{"formula": "AlN (amorphous)", "case": "reaction Al-N + H2 → Al-H + H-N of one molecule with one Al-N bond, at one 2.04 Å bond picked for a low transition state, with the attacked Al bonded to 4 N, and the leaving N to 4 Al at angles of 87°, 114° and 116° to the bond", "xc": "r²SCAN on r²SCAN+rVV10 geometries", "remark": "barely checked against measurements; a learned potential made the glass; probably about 0.2 eV too low, to judge by coupled cluster on molecules; the search is unsure in glasses with a metal", "transition-state energy (relative to the free gas and the empty glass) [eV]": 0.85, "activation barrier (from the molecule's lowest state beside the bond) [eV]": 0.31}
{"formula": "3C-silicon carbide", "case": "Br-on-C substitution", "xc": "DD-RSH-CAM", "transition level above valence band (+3/+2) [eV]": 1.48, "transition level below conduction band (+3/+2) [eV]": 0.96, "transition level above valence band (+2/+1) [eV]": 1.81, "transition level below conduction band (+2/+1) [eV]": 0.64}
{"formula": "surface reaction N2H4(ad) → NH2NH(ad) + H(ad) on ethylbenzene-modified Ru(0001) (1.3 molecules nm⁻²)", "case": "1.59 nm² cell, PhEt: ethylbenzene", "xc": "harmonic transition-state theory on RPBE//rev-vdW-DF2", "remark": "any barrier to entering the layer is left out", "log10 of the reaction probability per collision from the gas (300 °C, if the layer doesn't block it)": -8.7}
{"formula": "gas-phase reaction Ba(NEt2)2 → Ba(NEt2) + NEt2", "xc": "ωB97M(2)//PBE0-D3(BJ)", "remark": "not checked against measurements", "bond dissociation enthalpy at 298 K [kJ/mol]": 260.5}
{"formula": "second transition state in the aqueous cleavage of the Si-O bond of Si(OSiH3)2(CH3)-OSiH3 (a cluster model of a low-k organosilicate) by water (helped by NH3)", "case": "3 further explicit waters, etchant at 1 mol/L, associative path; at this point: Si-O breaks", "xc": "B3LYP-D4/C-PCM", "Si-O distance (bond to the leaving group) [Å]": 2.287, "magnitude of the imaginary frequency [cm-1]": 125}
{"formula": "clean GaP(110)", "case": "reaction Mg(C5H5)2(g) → MgC5H5* + C5H5* (dissociative adsorption; MgC5H5 goes to the Ga atom and C5H5 to the P atom) at two top atoms that surface each other across a trough (bare Ga and bare P), 1.25 nm² cell", "xc": "HSE06-D3(BJ)//r²SCAN+rVV10", "remark": "not checked against measurements", "adsorption energy before reaction (negative if bound) [eV]": -1.34, "reaction energy (from the separated reactants to the product) [eV]": -0.70}
{"formula": "gas-phase reaction MoH6 → MoH5 + H", "xc": "ωB97M(2)//PBE0-D3(BJ)", "remark": "not checked against measurements", "bond dissociation enthalpy at 298 K [kJ/mol]": 263.5}
{"formula": "gaseous ZrBr(NMe2)3", "xc": "PBE0-D3(BJ)", "Zr-Br distance (centre to ligand) [Å]": 2.574, "Zr-N distance (centre to ligand) [Å]": 2.019, "intrinsic atomic orbital charge on the central Zr [e]": 1.29, "Bader charge on the central Zr [e]": 2.33}
{"formula": "amorphous In-Ga oxide (In:Ga = 1:5)", "case": "In atom (neighbours O at 2.13, 2.14, 2.14, 2.14, 2.21 and 2.33 Å; nearest metal Ga at 3.14 Å; 4.87 Å from the defect) at an O vacancy (charge +1; the missing O was bonded to 1 In and 2 Ga; nearest metals Ga at 1.7 Å, In at 1.9 Å, Ga at 2.3 Å, Ga at 3.2 Å and Ga at 3.4 Å)", "xc": "HSE06 on r²SCAN geometries", "remark": "a learned potential made the glass; this form is never the stable one in HSE06", "net s spin on the atom (in its PAW sphere) [electrons]": 0.002, "net p spin on the atom (in its PAW sphere) [electrons]": 0.001, "net d spin on the atom (in its PAW sphere) [electrons]": 0.001}
{"formula": "AlH(CH3)2 adsorbed on Al/Ni-terminated NiAl(110)", "xc": "optB88-vdW//rev-vdW-DF2", "remark": "the same calculation in rev-vdW-DF2 missed its lab check", "adsorption energy (negative if bound) [eV]": -1.72, "formation energy (against Al(s), CH4(g) and H2(g)) [eV]": -0.11}
{"formula": "a-AlF3", "case": "reaction Al(Me2amd)2* + F* + H(Me2amd)(g) → Al(Me2amd)3* + HF(g) (Me2amd = N,N'-dimethylacetamidinate) at a top Al atom (originally bonded to 5 F), 1.39 nm² cell", "xc": "r²SCAN+rVV10", "remark": "not checked against measurements; a state may be metastable; one site of one small amorphous model", "reaction energy of the ligand's uptake [eV]": 1.50}
{"formula": "bare (100)-oriented germanium surface with asymmetric dimers in a primitive (2×2) pattern", "case": "surface Ge atom (bonded to 3 Ge, and to N of the adsorbate; 0.6 Å below the adsorbate-free surface's top heavy atom; one of 3 alike) beside the adsorbed product of the step Hf(NEtMe)4 → Hf(NEtMe)3* + NEtMe*, coverage 0.78 per nm²", "xc": "PBEsol ΔSCF on r²SCAN+rVV10 geometries", "remark": "its lab check passed, but had no case like this; a 3p hole stands in for the 3d one; the product may have lower forms", "core-level Ge 3d5/2 binding energy (from the vacuum level of the adsorbate-free surface, calibrated to one measured line) [eV]": 34.07, "core-level Ge 3d5/2 binding-energy shift (relative to the substrate's own line) [eV]": 0.25}
{"formula": "P on Si's site with added H near the interface of HfO2/SiO2 on Si0.75Ge0.25(001) strained to Si", "case": "3.1 Å into the Si0.75Ge0.25 from interface 1, the upper (001) face of Si0.75Ge0.25 against SiO2", "xc": "DFT-HSE06", "remark": "one site in one model; the passivant doesn't stay bonded at the defect; not checked against measurements", "binding energy (positive if bound) relative to interstitial H 6.6 Å into the Si0.75Ge0.25 (Fermi level at the VBM of Si0.75Ge0.25) [eV]": -0.01, "binding energy (positive if bound) relative to interstitial H 6.6 Å into the Si0.75Ge0.25 (Fermi level at mid-gap of Si0.75Ge0.25) [eV]": 0.90, "binding energy (positive if bound) relative to interstitial H 6.6 Å into the Si0.75Ge0.25 (Fermi level at the CBM of Si0.75Ge0.25) [eV]": 0.99}
{"formula": "gas-phase dissociative ionization e⁻ + aniline → C6H6N (SMILES [NH]c1ccccc1) + H⁺ + 2 e⁻", "xc": "B2GP-PLYP-D3(BJ)//ωB97X-D3(BJ)", "remark": "this method's mean absolute error is over its lab check's limit; spin-contaminated", "thermochemical threshold energy at 0 K [eV]": 17.57}
{"formula": "a-Si3N4 with 4.3 NH2/nm² and 4.3 NH/nm²", "case": "reaction N-H* + Ru(EtCp)(dmpd) → N-Ru(EtCp)* + Hdmpd (Ru(EtCp)(dmpd) = (2,4-dimethylpentadienyl)(ethylcyclopentadienyl)ruthenium) at a full inhibitor layer of butanal (bound by butanal → C4H8O*; 0.9 per nm²), 1.16 nm² cell", "xc": "HSE06-D3(BJ)//r²SCAN+rVV10", "remark": "not checked against measurements; its edge-sharing tetrahedra may be unusually reactive; one patch of a glass that a learned potential made; the slab has a lower form", "reaction energy (from the separated reactants to the adsorbed products) [eV]": -0.28, "reaction energy (from the separated reactants to the separated products) [eV]": 0.50}
{"formula": "formation of HCl and Ge(OH)3(OOH) from H2O2 and GeCl(OH)3 in aqueous solution", "case": "undissociated molecules at 1 mol/L in pure water, no explicit solvent", "xc": "PBE0-D3(BJ)/SMD//B3LYP-D4", "remark": "checked against only a few measurements", "Gibbs energy of reaction at 25 °C [kJ/mol]": 53.5}